Task: estimate the HSE06-D3(BJ)//r2SCAN+rVV10 result for the reaction PH2* + H* → PH* + H2(g) (elimination from an adsorbed fragment; the group's H leaves with the other site's H) at two bonded surface atoms (Ge-PH2 and Ge-H) on otherwise hydrogen-terminated Si(110) surface (cell area 1.25 nm²) (remark: not checked against measurements).
Answer: reaction energy, separated-product limit, at the best site found 1.64 eV

Q: What does PBEsol on HSE06 geometries give for B on Si's site next to Cl on C's site in 4H-SiC in P63mc (4H polytype, charge -1, spin 1/2, on the hexagonal site of C and the quasi-cubic site of Si, about C1 symmetry, nucleus: Cl with 2 Si at 2.14 to 2.44 Å and 1 B at 2.31 Å, part of the defect, 2.44 Å from the atom with the most spin)?
A: The C_Q(³⁵Cl) is -20.2 MHz and the atomic spin population (Voronoi partitioning) is 0.018 electrons.